Simulation summary

At the r²SCAN level, Mg₂Ni₁₀As₃P (C2, monoclinic) (+3% equibiaxial strain in (010)) shows a lattice parameter a of 7.673 angstrom, a unit cell dimension b of 8.662 angstrom, a cell length c of 7.218 angstrom, a crystal density of 6.995 g/cm^3, a mean NN distance of 2.310 angstrom and a smallest first-neighbour distance of nickel of 2.162 angstrom. At the HSE06 level, MgCdPbHgSe₄ (I4̄, tetragonal) (3 GPa) shows a lattice parameter a of 6.162 angstrom, a cell length c of 12.28 angstrom, a crystal density of 6.128 g/cm^3, a mean NN distance of 2.604 angstrom, a smallest first-neighbour distance of selenium of 2.536 angstrom and a distance from Se to its farthest first-shell neighbor of 2.885 angstrom. According to r²SCAN, Ba₂SnTiO₆ (P4/mmm, tetragonal) (input structure in space group P4/mmm) has a lattice parameter a of 5.744 angstrom, a cell length c of 4.079 angstrom, a crystal density of 6.630 g/cm^3, a mean NN distance of 2.176 angstrom and a minimum nearest-neighbour distance for Sn of 2.039 angstrom. At the r²SCAN level, Ga₃Al₅Sb₇As (R3m, rhombohedral) shows a lattice parameter a of 4.318 angstrom, a cell length c of 84.58 angstrom, a crystal density of 4.638 g/cm^3 and a mean NN distance of 2.626 angstrom. According to r²SCAN+D3(BJ), C₁₈H₁₀F₂N₂O₄ (P1̄, triclinic) has a lattice parameter a of 3.958 angstrom, a unit cell dimension b of 8.490 angstrom, a cell length c of 11.19 angstrom, a crystal density of 1.664 g/cm^3 and a mean NN distance of 1.173 angstrom. At the r²SCAN level, BaAl₂ZrO₆ (P2₁/c, monoclinic) (10 GPa) shows a lattice parameter a of 5.347 angstrom, a unit cell dimension b of 5.091 angstrom, a cell length c of 10.39 angstrom, a crystal density of 4.934 g/cm^3, a mean NN distance of 1.845 angstrom and a smallest first-neighbour distance of zirconium of 1.986 angstrom. According to r²SCAN, PtAg₃Cu₄ (Pmm2, orthorhombic) has a lattice parameter a of 3.849 angstrom, a unit cell dimension b of 3.973 angstrom, a cell length c of 7.424 angstrom, a crystal density of 11.30 g/cm^3, a mean NN distance of 2.630 angstrom and a smallest first-neighbour distance of platinum of 2.611 angstrom. At the r²SCAN level, BaPbSn₂O₆ (Pmm2, orthorhombic) shows a lattice parameter a of 4.122 angstrom, a unit cell dimension b of 8.226 angstrom, a cell length c of 4.121 angstrom, a crystal density of 8.057 g/cm^3 and a mean NN distance of 2.184 angstrom.